Crystal & Space group & Case & Method & Result \\
\hline
Ga2 N1 Ti3 & P4$_{1}$32 & (211)-oriented surface & r2SCAN & WF 3.6 eV \\
Ruddlesden-Popper Sr2TiO4 & I4/mmm & Na on Sr's site & r²SCAN, against HSE06's band edges & donor ionization energy 2.70 eV; acceptor energy level E$_{A}$ measured from the top of the valence band 0.82 eV; ionisation energy of the defect's deepest level with respect to the closer band edge 0.82 eV \\